When barium-site platinum in tetragonal barium metatitanate is calculated with DD-RSH-CAM (remark: the perfect host is probably unstable at 0 K; spin-orbit coupling matters here, and is left out; less sure for a partly filled d or f shell), the transition level above valence band (+5/+1) is 1.37 eV, the transition level below conduction band (+5/+1) is 2.94 eV, the transition level above valence band (+1/0) is 1.76 eV and the transition level below conduction band (+1/0) is 2.55 eV.
We ran BEEF-vdW on rev-vdW-DF2 geometries on an ordered monolayer of the carboxylic acid C12H22O2 (R-COOH → RCOO* + H*, R = undec-10-enyl, H* on a surface anion) on bare m-ZrO₂(1̄11) surface (surface density 4.51 molecules per nm², 2 in each cell) (remark: this kind of calculation missed its lab check; such changes were mostly too negative) and found that its change in work function on coating (the step in the vacuum level, with no band bending) is -0.91 eV.
When the gas-phase protonolysis CpNi(NO) + HCOOH → Ni(HCOO)(NO) + CpH is calculated with ωB97X-D3(BJ), the H-C distance (new bond in the second product) is 1.11 Å and the H-C Mayer bond order (new bond in the second product) is 0.92.
When Hf–O bond cleavage in Hf(OH)₃-OHf(OH)₃ (a cluster model of HfO₂) by H₂PO₄⁻ in aqueous solution (microsolvated by 3 extra waters, 1 mol/L etchant, metal binds the entering ligand first) is calculated with ωB97M-V/SMD//B3LYP-D4 (remark: this method missed its lab check; includes the metal's uptake of water; the metal may hold too few waters; forms with a further bridge, which can be much lower, were left out), the electronic energy of the reactant complex relative to the separated reactants is -175.2 kJ/mol, the electronic energy of the intermediate relative to the separated reactants (with the bond whole and a new group other than water on the metal) is -220.3 kJ/mol, the electronic energy of the second transition state relative to the separated reactants (Hf-O breaks and H transfer) is -168.0 kJ/mol and the electronic energy of the product complex relative to the separated reactants is -182.2 kJ/mol.
When oxygen-site arsenic in alpha-aluminum(III) oxide (charge state q = 0, spin S = 1/2, defect density 1×10²⁰ cm⁻³) is calculated with PBEsol (partly with r2SCAN force constants) + T-matrix and Boltzmann transport (remark: the same calculation in r2SCAN missed its lab check; leaves out scattering by the defect's spin or reorientation), the mean phonon-defect scattering rate from the force-constant change alone (2 THz) is 2.5 ns⁻¹, the mean phonon-defect scattering rate from the force-constant change alone (3 THz) is 18 ns⁻¹, the mean phonon-defect scattering rate from the force-constant change alone (4 THz) is 150 ns⁻¹, the mean phonon-defect scattering rate from the force-constant change alone (6 THz) is 220 ns⁻¹, the mean phonon-defect scattering rate from the force-constant change alone (8 THz) is 190 ns⁻¹ and the mean phonon-defect scattering rate from the force-constant change alone (12 THz) is 210 ns⁻¹.
We ran PBEsol on (Hf, C)-codoped zb-Al₀.₇₅Sc₀.₂₅N (Hf on 2.08% of cation sites, C on 2.08% of anion sites) (σ = 0, single SQS configuration, Al₃₅Sc₁₂HfCN₄₇) (remark: not checked against measurements) and found that its lattice constant a is 4.510 Å.
We ran LAK on r2SCAN geometries on an O atom (bonded to 3 In and 1 Zn at 2.04 to 2.28 Å) in a-InZnO (In:Zn = 5:1) (quenched, defect-free, sample ID 6) (remark: such values missed their lab check; a learned potential made the glass) and found that its quadrupole coupling C_Q of ¹⁷O is -2.89 MHz.
When H₂ adsorbed on Al-terminated Al₃Ta(110) precovered with 6.5 I per nm² (periodic surface cell of 1.4 square nanometres) is calculated with rev-vdW-DF2 (remark: this method missed its lab check on clean surfaces; the layer has a lower arrangement that the search missed), the adsorption energy (negative if bound) is -0.05 eV and the change in adsorption energy from the clean surface (positive if weaker) is 0.01 eV.